Computed values

Calculations on a TaRu3B(310) slab [Pm-3m] with r²SCAN yield a work function of 4.54 eV.